Computed values

Q: What does DFT (PBEsol) give for rhombohedral CSi13 (R3m)?
A: The C33 is 216.9 GPa, the C44 is 56.28 GPa, the isotropic Poisson ratio (VRH) is 0.249, the empirically estimated Vickers hardness is 8.905 GPa, the isotropic aggregate V_P is 8.586 km/s and the aggregate shear-wave velocity V_S is 4.960 km/s.

Task: estimate the r2SCAN+D3(BJ) result for TaZr2S5Se (P3m1).
Answer: C33 40.99 GPa, C44 8.70 GPa and isotropic Poisson ratio (VRH) 0.267

Task: estimate the DFT (PBEsol) result for tetragonal HfCu3S4 (I-42m).
Answer: C33 99.05 GPa, C44 6.42 GPa, isotropic Poisson ratio (VRH) 0.468, isotropic aggregate V_P 4.146 km/s, aggregate shear-wave velocity V_S 1.011 km/s and elastic-constant Debye temperature T_D 129.5 K

Task: estimate the DFT (PBEsol) result for tetragonal Hf5Pd (P4/mmm).
Answer: C33 141.2 GPa, C44 75.10 GPa, isotropic Poisson ratio (VRH) 0.327, isotropic aggregate V_P 3.702 km/s, aggregate shear-wave velocity V_S 1.879 km/s and elastic-constant Debye temperature T_D 230.2 K